Calculated properties

compound	system	theory	minimum bond distance r$_{min}$(Mo–Mo) [Å]	longest Mo–Mo bond length [Å]	Mo–O(ads) bond length [Å]
clean (110) surface of molybdenum	surface Mo atom (bonded to 10 Mo, and to O of the adsorbate; level with the adsorbate-free surface's top heavy atom) beside intact adsorbed 2,2,6,6-tetramethyl-3,5-heptanedione (enol), at a coverage of 0.65/nm²	r²SCAN+rVV10	2.62	3.18	2.10